First-principles data

harmonic transition-state theory on RPBE//rev-vdW-DF2 predicts that the decomposition of surface-bound Rh(CH2CHCHCH2) to surface-bound Rh(CH2CHCCH2) and hydrogen adatom on Rh(111) has a log10 of the forward rate constant in s⁻¹ (200 °C) of 5.8, a log10 of the forward rate constant in s⁻¹ (300 °C) of 7.0, a log10 of the forward rate constant in s⁻¹ (400 °C) of 7.8 and a log10 of the backward rate constant in s⁻¹ (300 °C, per site at unit coverages) of 8.2.
r2SCAN+rVV10 on rescaled PBEsol geometries gives the (3 2 -1)-oriented surface of tantalum [Im-3m] (miscut from (110), without reconstruction) (remark: not checked against measurements; run without spin, though a magnetic state lies lower) a work function of 4.25 eV.
r²SCAN predicts that H in an interstitial position next to a N antisite on the O site (H_i–N_O) in sinoite (disilicon dinitride oxide) (charge 0, atom: N with 1 H at 1.02 Å and 2 Si at 1.71 Å, part of the defect) has a Bader charge of N (ground state) of -1.99 e and a change in the Bader charge of N (from the perfect crystal) of 0.32 e.
r2SCAN+rVV10 predicts that perovskite SrHfO3 with 6 Ba for Sr in 8 formula units (one quasi-random cell, stress-free, space group P2/m) (remark: not checked against measurements; its symmetry isn't settled) has an effective coordination number of Sr of 11.3, a largest displacement of Sr from its ideal site of 0.01 Å, a mean bond length of Hf of 2.079 Å, a shortest bond of Hf of 2.065 Å, an effective coordination number of Hf of 6 and a largest displacement of Hf from its ideal site of 0.02 Å.
rev-vdW-DF2 gives 3-layer WSe2 with AbA CaC AbA stacking (stacking written from the bottom layer up, anion sites capitalized) (remark: not checked against measurements) a theoretical band gap of 1.18 eV.
r²SCAN gives an O atom (bonded to 1 In and 3 Zn; 3.86 Å from the defect) at an O vacancy holding one H (charge -1; as H on metal; the missing O was bonded to 1 In and 3 Zn; nearest metals Zn at 1.6 Å, Zn at 1.8 Å, In at 2.0 Å, Zn at 2.2 Å and Zn at 3.1 Å) in amorphous In-Ga-Zn oxide (In:Ga:Zn = 5:1:6) (remark: not checked against measurements; a learned potential made the glass; it may ionize in a larger cell; metals trap two of the electrons, and in HSE06 such forms are almost never as stable as charge +1; without the cell's charged background, about 0.2 eV higher per unit of positive charge; with the core hole its sign may differ) an initial-state O 1s binding-energy shift (relative to its element's mean in the defect-free film) of -0.02 eV and an initial-state O 1s binding-energy shift (relative to the same atom without the defect) of -0.10 eV.
harmonic transition-state theory on optB88-vdW//rev-vdW-DF2 gives the reaction CO* → C* + O* on Co/Si-terminated CoSi2(110) (remark: the same calculation in rev-vdW-DF2 missed its lab check on barriers; a much lower path may exist) a log10 of the forward rate constant in s⁻¹ (200 °C) of -9.5, a log10 of the forward rate constant in s⁻¹ (300 °C) of -5.8, a log10 of the forward rate constant in s⁻¹ (400 °C) of -3.2, a log10 of the backward rate constant in s⁻¹ (300 °C, per site at unit coverages) of -6.0 and a log10 of the reaction probability per collision from the gas (300 °C) of -7.1.
HSE06 on r2SCAN geometries gives substitutional Al on the Si site at the Lomer dislocation core in silicon [Fd-3m] (Burgers vector 1/2⟨110⟩, line along ⟨110⟩, glide plane (001), core structure: 5/7 ring, one defect per 15.4 Å of line) (remark: the same calculation in r2SCAN missed its lab check; the crystal between the cell's cores is strongly sheared) a binding energy to the dislocation (positive if they attract, charge -1) of 1.02 eV.
r2SCAN+rVV10 predicts that a free-standing rock-salt (Fm-3m) MgO(100) slab with 5 cation layers (zero adsorbate coverage) (remark: not checked against measurements) has a surface stress along the cell's 2.96 Å edge (positive if tensile) of 3.54 N/m, a surface stress perpendicular to the cell's 2.96 Å edge (positive if tensile) of 3.54 N/m and a magnitude of the shear surface stress along the cell's 2.96 Å edge of 0.00 N/m.
r2SCAN with semicore states gives a Zn atom (bonded to 4 O at 1.89 to 2.24 Å) in amorphous In-Ga-Zn oxide (In:Ga:Zn = 10:1:1) (defect-free, quenched sample 2) (remark: such values missed their lab check; a learned potential made the glass) a quadrupole coupling C_Q of ⁶⁷Zn of 30.6 MHz.
r2SCAN+rVV10 with HSE06 band edges gives Y substituting for Sb (Y_Sb) in antimonselite (antimony triselenide) (4c Wyckoff site, 6 Se neighbors at an average of 2.95 Å, chemical potentials referenced to the elemental phases (Δμi = 0)) (remark: not checked against measurements) a formation energy with Fermi level in mid gap of -4.51 eV and a most stable charge with Fermi level in mid gap of 0.00 e.
r2SCAN+rVV10//rev-vdW-DF2 predicts that RuI* dissociation to Ru* and I* on the Ru(0001) surface (remark: the same calculation in rev-vdW-DF2 missed its lab check; a pose with a barely broken bond is lower; an earlier saddle may be higher; the top lies below the separated reactants or products) has an activation barrier from the adsorbed reactant of -0.02 eV.